optPBE-vdW gives ScBiS (space group P4/nmm) (remark: doubtful: the k-mesh, or the interpolation on it, may be too coarse) a D(E) averaged from about 0.2 eV below to about 0.2 eV above E_F of 0.128 states/eV per atom.